Calculated properties

We ran dielectric-dependent range-separated hybrid r²SCAN on free-standing 2H-WSe<sub>2</sub> monolayer with an adsorbed Zn atom (remark: a charge is only barely stable) and found that its q at E<sub>F</sub> = E<sub>VBM</sub> + E<sub>g</sub>/2 is 0.00 e, its upper end of the range of stable charges is 1 e and its stable charge state, min. is 0.00 e.
We ran rev-vdW-DF2 on an ordered monolayer of the amine C12H27N (R-NH2 → RNH2*, R = dodecyl) on pristine (110) face of RuO<sub>2</sub> (2.55 molecules/nm², 1 per cell) (remark: this kind of calculation missed its lab check; r2SCAN+rVV10's magnetism here may be an artefact; such changes were mostly too negative; without spin, though the layer may be magnetic) and found that its change in work function after coating (Δφ) is -1.81 eV.
When AlAs (F-43m) with Mg replacing 3.12% of the Al atoms (6.8×10²⁰ cm⁻³) (ordered array of charge-neutral dopants, undoped r2SCAN cell parameters, dopant point group -43m) is calculated with r2SCAN (remark: not checked against measurements), the mean Mg nearest-neighbour bond length is 2.555 Å, the distance of Mg from the ideal lattice position is 0.00 Å and the average first-shell distance around the replaced atom in the undoped lattice is 2.459 Å.
When a free-standing 4-cation-layer (0001) slab of hexagonal P-3m1 La<sub>2</sub>O<sub>3</sub> (indexed with a = 3.9 Å, b = 3.9 Å, c = 6.1 Å, (2×2) slab, each surface with 5 adsorbed HF per 53 Å²) is calculated with LDA on r²SCAN+rVV10 geometries (remark: not checked against measurements; the film left that phase as it relaxed, and what it became depends on the search; the phase may yet survive in DFT; sensitive to the arrangement of H), the vacuum-level difference ΔE<sub>vac</sub> between the two sides (absolute value) is 0.00 eV.
When an O atom (bonded to 4 In; 2.84 Å from the defect) at an O vacancy with one H 3.1 Å away (charge -1; as H on metal; the missing O was bonded to 4 In; the metals nearest to the vacant site are In at 1.7 Å, In at 1.9 Å, In at 2.2 Å, In at 3.1 Å and In at 3.7 Å) in amorphous In-Ga-Zn oxide (In:Ga:Zn = 10:1:1) is calculated with r2SCAN (remark: such values missed their lab check; a learned potential made the glass; it may ionize in a larger cell; metals trap two of the electrons, and in HSE06 such forms are almost never as stable as charge +1), the ¹⁷O quadrupolar coupling constant C_Q is -1.37 MHz and the EFG asymmetry parameter η is 0.41.
We ran rev-vdW-DF2 on interstitial H inside the layer in free-standing monolayer 1T-PtS2 (remark: the same atoms are lower as another defect; not checked against measurements) and found that its uncharged-defect formation energy (μ from H<sub>2</sub> gas) is 2.71 eV.
We ran ωB97M-V//ωB97X-D3(BJ) on gaseous P(NEtMe)2(OH) (name: bis(ethylmethylamino)(hydroxy)phosphine) and found that its N 2p character of the vertically ionized orbital is 72 %, its H 1s character of the vertically ionized orbital is 12 %, its C 2p character of the vertically ionized orbital is 6 % and its rms radius of the hole orbital for vertical ionization is 2.1 Å.
When the reaction Rh(C2H4)2(acac)* + O* → Rh(C2H4)2* + CH3C(O)2CHC(CH3)O* on Rh(211) precovered with 7.9 O per nm² (1.78 nm² cell, acac: acetylacetonate) is calculated with optB88-vdW//rev-vdW-DF2 (remark: the same calculation in rev-vdW-DF2 missed its lab check on clean surfaces' barriers; the barrier may be too high, as the path starts above the reactants' lowest state; only an estimate, as no saddle converged; it binds differently on the clean surface; the clean surface's cell may differ in width; the clean surface's value is doubtful), the change in apparent activation energy relative to the clean surface, both measured from the gas phase is 3.91 eV.
When the TiN/AlN/TiN stack in short circuit ((0001)-oriented wurtzite film, Ti-terminated (111) electrodes) (8 cation planes thick, rock-salt TiN strained to fit the film, abrupt single-domain model, with 1 N added for each outermost cation at its top interface, polarized toward the top interface) is calculated with RPBE on r²SCAN+rVV10 geometries (remark: not checked against measurements; sensitive to spin in the reference capacitor), the ΔΦ<sub>Bn</sub> (top interface, vs. stoichiometric interface) is 0.57 eV.
When the entrance-channel complex of the gas-phase BBr<sub>3</sub> + CH<sub>3</sub>C(O)OH → BBr<sub>2</sub>OC(CH<sub>3</sub>)(O) + HBr protolysis (spin-zero state) is calculated with ωB97M-V//ωB97X-D3(BJ) (remark: not checked against measurements), the relative enthalpy at 298 K (vs. separated reactants) is -68.1 kJ/mol.
When an ordered monolayer of the amine C18H39N (R-NH2 → RNH2*, R = octadecyl) on bare NiAl(110) (4.33 molecules per nm², 1 per cell) is calculated with optB88-vdW on rev-vdW-DF2 geometries (remark: not checked against measurements; noisy by about 0.05 eV), the surface work function prior to functionalisation is 4.92 eV.
We ran r²SCAN + Kubo-Greenwood on PBEsol geometries on randomly placed Pd atoms on W sites in W (space group Im-3m) (3.0 per 100 lattice sites, atoms at rest, averaged over directions) and found that its ρ<sub>res</sub> is 23.7 micro-ohm cm and its concentration-normalised residual resistivity of the defects is 7.9 μΩ cm per % of sites.